First-principles data

Au₄Ga₄Se₆TeS [No. 38] was studied in PET-MAD-S 1.6 (machine-learned potential), where its lowest zone-center optical phonon frequency (negative if imaginary) equals -34.07 cm^-1.

Within DFT (PBE), TiSiC₂ [No. 156] (pressurized to 12 GPa) is found to have a lowest zone-center optical phonon frequency (negative if imaginary) of 77.85 cm^-1, a one-third of the trace of the high-frequency dielectric tensor of 12.62 and a directionally averaged long-wavelength refractive index of 3.553.

Li₂LaCd [No. 225] was studied in RPBE+D3, where its lowest zone-center optical phonon frequency (negative if imaginary) equals 76.36 cm^-1.

Within DFT (PBE), cassiterite (SnO₂) (biaxially strained by +2.4% in the (110) plane, cell otherwise fixed) is found to have a lowest zone-center optical phonon frequency (negative if imaginary) of 122.6 cm^-1.

Within MACE-MPA-0 (machine-learned potential), NiBi2SiO6 [R3] is found to have a lowest zone-center optical phonon frequency (negative if imaginary) of 88.00 cm^-1.

Zn₄SnSiO₈ [No. 82] ((110) biaxial strain, ε = -1.5%) was studied in DFT (PBEsol), where its lowest zone-center optical phonon frequency (negative if imaginary) equals 73.80 cm^-1.

Within SevenNet-0 (machine-learned potential), RhCoAl₂ [No. 123] is found to have a lowest zone-center optical phonon frequency (negative if imaginary) of 121.0 cm^-1.

Within MACE-MPA-0 (machine-learned potential), NaSn₃ [No. 221] (cell parameters taken from NaPb₃) is found to have a lowest zone-center optical phonon frequency (negative if imaginary) of -39.35 cm^-1.

LiNbO2 [P63/mmc] (+1% biaxial strain in the (0001) plane) was studied in MACE-MPA-0 (machine-learned potential), where its lowest zone-center optical phonon frequency (negative if imaginary) equals 61.41 cm^-1.

CsInS₂ [No. 122] was studied in PET-OMAD-S (machine-learned potential), where its lowest zone-center optical phonon frequency (negative if imaginary) equals 42.22 cm^-1.

Within DFT (PBEsol), δ′-NbN [No. 194] is found to have a lowest zone-center optical phonon frequency (negative if imaginary) of 207.4 cm^-1.

GaAlPSb [No. 25] was studied in DFT (PBE), where its lowest zone-center optical phonon frequency (negative if imaginary) equals 78.54 cm^-1.